Simulation summary

## Ca4MgSn3 (C2/c), Ca_Sn^0 center (next to 8 Ca and 2 Sn), relative to the pure elements, supercell of 32 atoms
PET-OMAD-S (machine-learned potential) results
formation energy: 2.03 eV

## CaMg2Zn9 (C2/m), Ca_Mg^0 center, relative to the pure elements, supercell of 36 atoms
BEEF-vdW results
remark: doubtful: it includes the strain energy of another functional's geometry
formation energy: -0.12 eV

## Ge2Si (Pmm2), v_Ge^0 center (site 5 of 8), Si-rich limit, 48-atom supercell
HSE06 hybrid DFT results
remark: doubtful: it includes the strain energy of another functional's geometry
formation energy: 3.69 eV

## magnesium chromate(VI) (C2/m), v_Mg^0 center (site 2 of 2), relative to the pure elements, supercell of 24 atoms
HSE06 hybrid DFT results
formation energy: 9.85 eV

## Nb2CuZn3 (P6_3/mmc), v_Cu^0 center, relative to the pure elements, supercell of 36 atoms
optB88-vdW results
remark: doubtful: it includes the strain energy of another functional's geometry
formation energy: 1.32 eV

## Cd2Zn5Te7 (R3m), v_Zn^0 center (site 5 of 5), relative to the pure elements, supercell of 42 atoms
GGA-PBEsol results
formation energy: 2.23 eV

## In4NAs3 (P2_1), v_As^0 center (site 1 of 3), relative to the pure elements, supercell of 32 atoms
SCAN+rVV10 results
remark: doubtful: it includes the strain energy of another functional's geometry
formation energy: 1.26 eV

## HfNb5C3N3 (P3m1), v_N^0 center (site 1 of 3), relative to the pure elements, supercell of 48 atoms
SevenNet-0 (machine-learned potential) results
formation energy: 1.43 eV

## Nb3Te2 (I4/mmm), v_Nb^0 center (9-fold site), Te-rich limit, 25-atom supercell
rev-vdW-DF2 results
formation energy: 1.47 eV

## Ga6AlAs5Sb2 (I-4m2), neutral As-on-Sb antisite, 28-atom cell, from the pure elements
SevenNet-l3i5 (machine-learned potential) results
formation energy: -0.53 eV

## GeAl2O4 (Ama2), neutral O interstitial, 42-atom cell, from the pure elements
GGA-PBEsol results
formation energy: -1.11 eV

## Au13Ag3 (Amm2), v_Au^0 center (site 1 of 7), Au-rich limit, 32-atom supercell
GGA-PBEsol results
formation energy: 0.74 eV

## SnCr2Te4 (I4_1/amd), Te_Cr^0 center, relative to the pure elements, supercell of 28 atoms
PET-OMat-S (machine-learned potential) results
formation energy: 1.19 eV

## CrIn2Se4 (Imma), In_Se^0 center (next to 2 Cr and 2 In), relative to the pure elements, supercell of 28 atoms
PET-OMat-S (machine-learned potential) results
formation energy: 1.78 eV

## Zr10Ga3Bi3 (P-62m), neutral Ga-on-Zr antisite (next to 3 Bi, 2 Ga and 10 Zr), 32-atom cell, from the pure elements
r2SCAN meta-GGA results
formation energy: 0.66 eV

## Pd4Ge (Cmmm), Pd_Ge^0 center, Ge-rich limit, 30-atom supercell
HSE06 hybrid DFT results
remark: doubtful: it includes the strain energy of another functional's geometry
formation energy: 4.20 eV

## Y2Ni3ZnGa4 (P-4m2), Zn_Ni^0 center (4-fold site), relative to the pure elements, supercell of 30 atoms
DFT-LDA results
remark: doubtful: it includes the strain energy of another functional's geometry
formation energy: -0.23 eV

## Ca2NiTe4O10Cl2 (P-1), v_O^0 center (site 5 of 5), relative to the pure elements, supercell of 38 atoms
SOGGA results
remark: doubtful: it includes the strain energy of another functional's geometry
formation energy: 3.35 eV

## InAl5PAs5 (P3m1), v_In^0 center, relative to the pure elements, supercell of 48 atoms
r2SCAN+D3(BJ) results
remark: doubtful
formation energy: 3.15 eV

## In5Ga3As5Sb3 (Cm), In_i^0 center, relative to the pure elements, supercell of 48 atoms
vdW-DF-cx results
remark: doubtful: it includes the strain energy of another functional's geometry
formation energy: 1.93 eV

## Ca2LaN2 (R-3m), v_La^0 center, relative to the pure elements, supercell of 35 atoms
MS-PBEl results
remark: doubtful: it includes the strain energy of another functional's geometry
formation energy: 4.98 eV

## GeSi3 (P3m1), neutral Si vacancy (site 3 of 6), 32-atom cell, Ge-rich
GGA-PBEsol results
formation energy: 3.14 eV

## Ba3In3Ga2 (P6_3/mmc), N_i^0 center, relative to the pure elements, supercell of 32 atoms
HSE06 hybrid DFT results
remark: doubtful: it includes the strain energy of another functional's geometry
formation energy: 0.20 eV

## TaMoCuAl8 (Cm), neutral Cu-on-Al antisite (next to 7 Al, 3 Cu and 2 Mo), 33-atom cell, from the pure elements
r2SCAN meta-GGA results
formation energy: 0.43 eV

## BaMgAg (I4/mmm), v_Ba^0 center, relative to the pure elements, supercell of 30 atoms
r2SCAN meta-GGA results
formation energy: 1.64 eV

## Sr2MnWO6 (P2_1/c), v_O^0 center (site 1 of 3), relative to the pure elements, supercell of 40 atoms
GAM results
remark: not the ground state; doubtful: it includes the strain energy of another functional's geometry
formation energy: 5.07 eV

## LuCu2Si2 (I4/mmm), neutral Si vacancy, 25-atom cell, from the pure elements
HSE06 hybrid DFT results
remark: doubtful: it includes the strain energy of another functional's geometry
formation energy: 1.94 eV

## Pd3Au3Ag (P6_3/m), Au_Pd^0 center, relative to the pure elements, supercell of 28 atoms
r2SCAN meta-GGA results
formation energy: -0.09 eV

## CrMn2Ga (Fm-3m), v_Mn^0 center, relative to the pure elements, supercell of 32 atoms
SevenNet-0 (machine-learned potential) results
formation energy: 0.75 eV

## ScBiSe (P4/nmm), neutral H interstitial, 24-atom cell, from the pure elements
DFT-LDA results
remark: doubtful: it includes the strain energy of another functional's geometry
formation energy: 0.12 eV

## SnGe3Si6 (Cm), neutral Si vacancy (site 4 of 6), 30-atom cell, from the pure elements
WC results
remark: doubtful: it includes the strain energy of another functional's geometry
formation energy: 2.48 eV

## ThCo9Si2 (I4_1/amd), v_Si^0 center, relative to the pure elements, supercell of 24 atoms
r2SCAN meta-GGA results
formation energy: 2.45 eV